First-principles data

PBE0+D3(BJ) run on YAlGa6N8 (C2/m) finished: calculated smallest direct gap = 2.299 eV
GW (G0W0@PBE) run on ordered Mo0.5W0.5O3 (P4mm, tetragonal), uniaxially strained by -1.2% along [110] (remark: doubtful: the cells may differ in a second way, such as a distortion that only some of them made, so their differences needn't come from the stated change) finished: calculated smallest direct gap = 1.036 eV
DFT (r2SCAN) run on hexagonal ZnS finished: calculated smallest direct gap = 2.812 eV; vs experiment: band gap 3.91 eV (2H, 2 K, gap at Gamma)
hybrid DFT (HSE06) run on CuI (P3m1, trigonal) finished: calculated smallest direct gap = 2.849 eV; vs experiment: CuI (sphalerite, F-43m): band gap 3.06 eV (298 K)
r2SCAN+rVV10 run on Pb2GeSiO8 (I-4) finished: calculated smallest direct gap = 0.331 eV
GLLB-SC run on Y3In5N8 (Cmm2, orthorhombic) finished: calculated smallest direct gap = 2.160 eV
PBE0@PBE run on ordered Mg0.5Cd0.5S0.5Te0.5 (R3m, rhombohedral), +0.5% (11-20) biaxial strain finished: calculated smallest direct gap = 2.073 eV
HSE06@PBE run on LaYO3 (P3m1, trigonal), uniaxially strained by -1.2% along [1-100] finished: calculated smallest direct gap = 6.344 eV
optB88-vdW run on gamma-WO3 finished: calculated smallest direct gap = 1.237 eV; vs experiment: smallest direct gap 3.5 eV (direct optical gap, photoelectrochemical)
DFT (PBE) run on GaIn2BN4 (Pm, monoclinic) finished: calculated smallest direct gap = 0.598 eV
PBE0@PBE run on Na2MoO4 (Fd-3m), +1.5% biaxial strain in the (111) plane, other dimensions held finished: calculated smallest direct gap = 6.903 eV; vs experiment: unstrained Na2MoO4 (Fd-3m): optical gap 4.57 eV (absorption edge from [F(R)hv]^2 plot, UV-Vis diffuse reflectance)
HSE06@PBE run on GeSi2O6 (C222) finished: calculated smallest direct gap = 6.621 eV